Simulation summary

At the DFT-HSE06 level, substitutional Ag in Si (silicon) (lowest formation energy configuration for each q) (remark: the spin is unsure) shows a change in defect formation energy at -1.5% volumetric strain under hydrostatic deformation, charge state 0 of 51 meV, a change in defect formation energy at +1.5% volumetric strain under hydrostatic deformation, charge state 0 of -52 meV, a ΔE$_f$ at -2% biaxial strain in the (001) plane, lowest-energy defect orientation, q = 0 of -206 meV, a ΔE$_f$ at +2% biaxial strain in the (001) plane, lowest-energy defect orientation, q = 0 of -269 meV and an E$_{form}$(ε = -1%) − E$_{form}$(ε = 0), uniaxial σ ∥ [110], q = 0, lowest-energy orientation of 16 meV.
At the DFT-HSE06 level, Mn incorporated on the Hf sublattice in monoclinic hafnia (lowest formation energy configuration for each q) (remark: the supercell may bias an open shell's anisotropy; not checked against measurements) shows a formation energy relative to the unstrained crystal at -1.5% hydrostatic volume strain, charge -2, Fermi energy at the valence band edge of 97 meV, a formation energy relative to the unstrained crystal at +1.5% hydrostatic volume strain, charge -2, Fermi energy at the valence band edge of -75 meV, a change in defect formation energy at -2% biaxial strain in the (001) plane for charge state -2, with the Fermi level at the VBM of 282 meV, a change in defect formation energy at +2% biaxial strain in the (001) plane for charge state -2, with the Fermi level at the VBM of -233 meV, a strain-induced shift in formation energy for charge state q = -2 with E$_F$ at the valence band maximum, uniaxial stress along [100], ε = -1% of 98 meV and a strain-induced shift in formation energy for charge state q = -2 with E$_F$ at the valence band maximum, uniaxial stress along [100], ε = +1% of -100 meV.
At the DFT-HSE06 level, the complex formed by a N monovacancy and Ge incorporated on the Ga sublattice in GaN (gallium nitride) (lowest formation energy configuration for each q) (remark: not checked against measurements) shows a change in defect formation energy at -1.5% volumetric strain under hydrostatic deformation, charge state 0 of -23 meV, a change in defect formation energy at +1.5% volumetric strain under hydrostatic deformation, charge state 0 of 8 meV, a formation enthalpy change of the defect in charge state 0 with -2% equibiaxial strain in the (001) plane of -568 meV, a formation enthalpy change of the defect in charge state 0 with +2% equibiaxial strain in the (001) plane of 393 meV, an E$_{form}$(ε = -1%) − E$_{form}$(ε = 0), uniaxial σ ∥ [100], q = 0, lowest-energy orientation of -89 meV and an E$_{form}$(ε = +1%) − E$_{form}$(ε = 0), uniaxial σ ∥ [100], q = 0, lowest-energy orientation of 76 meV.
According to DFT-HSE06, the complex formed by Si incorporated on the Al sublattice and O incorporated on the N sublattice in AlN (aluminum nitride) (lowest formation energy configuration for each q) (remark: not checked against measurements) has a formation energy relative to the unstrained crystal at -1.5% hydrostatic volume strain, charge -1, Fermi energy at the valence band edge of 61 meV, a change in defect formation energy at -2% biaxial strain in the (001) plane for charge state -1, with the Fermi level at the VBM of 118 meV and a change in defect formation energy at -1% strain under uniaxial stress along [100] for charge state -1, most favorable orientation, Fermi level at the VBM of -4 meV.